Computed values

Y2Co5As2 (P4/mmm) / PET-OMat-S (machine-learned potential) / bulk modulus 119 GPa
Zr2Mn3Sb4 (P2/m) / DFT (PBE) / ΔHf -0.21 eV atom⁻¹
NbFe2Au8 (C2/m), on the lattice of NbFe2Pd8 / DFT (r2SCAN) / net magnetization 0.58 μB per atom
Mg2PdO3 (Immm), on the lattice of Mg2NiO3 / DFT (PBEsol) (remark: doubtful: a missing or small moment may come from starting with too little spin, or none) / DOS within ~0.4 eV of EF 0.454 states/eV per atom
Na5CrNi4O10 (R-3m) / PBE+U / computed band gap on the k-point mesh, which may exceed the true gap (0 if below 0.1 eV) 0.00 eV
CuIn5 (P4/mmm), -3% biaxial strain in the (100) plane / DFT (r2SCAN) / DOS within ~0.2 eV of EF 0.420 states/eV per atom / energy relative to the unstrained structure 6.563 meV/atom / avg. in-plane stress (+ = tension) -1.742 GPa
RbKNaP (P63mc) / LC-ωPBE / volume 31.3 Å³ per atom
AuGaS2 (P42/m), on the lattice of AuAlS2 / DFT (r2SCAN) / Hill-averaged shear modulus GH 7.76 GPa / modulus of elasticity (Hill average) 19.85 GPa / second-order elastic constant C11 21.27 GPa / second-order elastic constant C12 1.85 GPa / second-order elastic constant C13 12.36 GPa
La4AgAuGe4 (Cm), on the lattice of La4AgAuSi4 / AM05 / DOS within ~0.2 eV of EF 0.689 states/eV per atom
Hf6PdGa2 (P-62m) / DFT (r2SCAN) / ΔHf -0.45 eV atom⁻¹
NbCu2Co (P4/mmm) / hybrid DFT (HSE06) / ΔHf 0.38 eV atom⁻¹
Cr3Co4 (I4/mmm) / optPBE-vdW / computed VBM–CBM gap 0.00 eV
Ba3FeSn2O9 (P-3m1), at 2.5 GPa / DFT (PBEsol) / net magnetization 0.27 μB per atom
V2CrFe9 (P4/mmm) / MACE-MPA-0 (machine-learned potential) (remark: doubtful: the cell is unstable against strain in DFT) / second-order elastic constant C11 118.0 GPa / second-order elastic constant C12 138.2 GPa / second-order elastic constant C13 89.88 GPa / second-order elastic constant C33 109.0 GPa / second-order elastic constant C44 107.0 GPa
C10H8N2 (P21/c) / r2SCANh / computed VBM–CBM gap 4.12 eV
LiCa2AgP2 (P-6m2) / DFT (PBEsol) / ΔHf -0.89 eV atom⁻¹